DFT results

Bi3Ti7 [#12] was studied in r2SCAN, where its mean Bader effective charge Q_B of Ti equals 0.64 e and its mean Bader effective charge Q_B of Bi equals -1.49 e.
Ca2Ru2Zn [#71] was studied in r2SCAN, where its mean Bader effective charge Q_B of Ca equals 1.31 e, its mean Bader effective charge Q_B of Ru equals -1.18 e and its mean Bader effective charge Q_B of Zn equals -0.27 e.
Cu2ZnO4 [P3m1] was studied in r2SCAN, where its mean Bader effective charge Q_B of Cu equals 1.41 e, its mean Bader effective charge Q_B of Zn equals 1.38 e and its mean Bader effective charge Q_B of O equals -1.05 e.
Within r2SCAN+rVV10, Ba2BiS3 [Immm] is found to have a mean Bader effective charge Q_B of Ba of 1.48 e, a mean Bader effective charge Q_B of Bi of 0.84 e and a mean Bader effective charge Q_B of S of -1.27 e.
Within r2SCAN, Cs3Cd2F7 [I4/mmm] is found to have a mean Bader effective charge Q_B of Cs of 0.91 e, a mean Bader effective charge Q_B of Cd of 1.48 e and a mean Bader effective charge Q_B of F of -0.81 e.
Within r2SCAN, As2CaNi [#129] is found to have a mean Bader effective charge Q_B of Ca of 1.41 e, a mean Bader effective charge Q_B of Ni of -0.01 e and a mean Bader effective charge Q_B of As of -0.70 e.
Cs2Sc2Te6Zr [#12] was studied in r2SCAN+rVV10, where its mean Bader effective charge Q_B of Cs equals 0.78 e, its mean Bader effective charge Q_B of Sc equals 1.70 e, its mean Bader effective charge Q_B of Zr equals 1.86 e and its mean Bader effective charge Q_B of Te equals -1.14 e.
MnPd14Ta [#123] was studied in r2SCAN, where its mean Bader effective charge Q_B of Ta equals 1.69 e, its mean Bader effective charge Q_B of Mn equals 0.99 e and its mean Bader effective charge Q_B of Pd equals -0.19 e.